Computed values

At the DFT-PBE level, monoclinic PtPd$_5$Ge$_2$Si (Pm, #6) (uniaxial strain ∥ [100]: -1%) shows a density of electronic states g(E) within roughly 0.2 eV on either side of the Fermi level of 0.222 states/eV per atom, a ΔE vs. the undeformed cell of 0.362 meV/atom and a uniaxial tensile stress (negative in compression) of -0.822 GPa.
At the WC level, cubic LiCNi$_3$ (Pm$\bar{3}$m, #221) shows a density of electronic states g(E) within roughly 0.2 eV on either side of the Fermi level of 1.002 states/eV per atom and a largest atomic spin magnetic moment of 0.002 μB.
According to LDA (VWN), C15 CaNi2 (Fd-3m) (at 1.5 GPa) has a density of electronic states g(E) within roughly 0.2 eV on either side of the Fermi level of 0.910 states/eV per atom.
At the revPBE level, monoclinic Ti$_4$Si$_3$Ge (P2/m, #10) (+2.4% biaxial strain parallel to (001), zero out-of-plane strain) shows a density of electronic states g(E) within roughly 0.2 eV on either side of the Fermi level of 0.607 states/eV per atom, a ΔE vs. the undeformed cell of 13.05 meV/atom and a mean in-plane stress σ$_∥$ (positive = tensile) of 5.227 GPa.
According to DFT-r2SCAN, cubic Hg$_2$O (Pn$\bar{3}$m, #224) (under an applied pressure of 1.5 GPa) (remark: doubtful) has a density of electronic states g(E) within roughly 0.2 eV on either side of the Fermi level of 0.233 states/eV per atom.
According to optB88-vdW, monoclinic ScVMo$_2$ (P2/m, #10) (+1.5% isotropic strain within the (010) plane) has a density of electronic states g(E) within roughly 0.2 eV on either side of the Fermi level of 1.007 states/eV per atom and a Fermi velocity averaged over the Fermi surface of 3.787 10⁵ m/s.
At the DFT-r2SCAN level, tetragonal TaPtSi$_2$ (P4/mmm, #123) shows a density of electronic states g(E) within roughly 0.2 eV on either side of the Fermi level of 0.496 states/eV per atom and a Fermi velocity averaged over the Fermi surface of 5.242 10⁵ m/s.
According to DFT-PBEsol, orthorhombic HfVW$_2$Si$_4$ (Pmm2, #25) has a density of electronic states g(E) within roughly 0.2 eV on either side of the Fermi level of 0.548 states/eV per atom.
According to LAK, tetragonal AlAu$_2$ (I4/mmm, #139) (in the ScAu$_2$ lattice) has a density of electronic states g(E) within roughly 0.2 eV on either side of the Fermi level of 0.299 states/eV per atom and a Fermi velocity averaged over the Fermi surface of 11.02 10⁵ m/s.
According to DFT-r2SCAN, orthorhombic AuCuO$_4$ (Amm2, #38) has a density of electronic states g(E) within roughly 0.2 eV on either side of the Fermi level of 0.550 states/eV per atom.
According to DFT (LDA), cubic ZrC (uniaxial strain ∥ [001]: +4.5%) has a density of electronic states g(E) within roughly 0.2 eV on either side of the Fermi level of 0.151 states/eV per atom, a Fermi velocity averaged over the Fermi surface of 5.562 10⁵ m/s, a ΔE vs. the undeformed cell of 32.96 meV/atom and a uniaxial tensile stress (negative in compression) of 17.59 GPa.
At the WC level, C15 MgZn$_2$ (Fd$\bar{3}$m, #227) shows a density of electronic states g(E) within roughly 0.2 eV on either side of the Fermi level of 0.236 states/eV per atom.